| Compound | Symmetry | Functional | Volume per atom [Å^3/atom] |
|---|---|---|---|
| Zn(N3)2 | P2_1/c | r²SCAN+rVV10 | 13.3 |
| InSiS3 | R-3 | DFT-r2SCAN | 22.8 |
| Cu5Au6In | P2/m | DFT-r2SCAN | 15.3 |
| MgOsO4 | Cmmm | DFT-r2SCAN | 10.8 |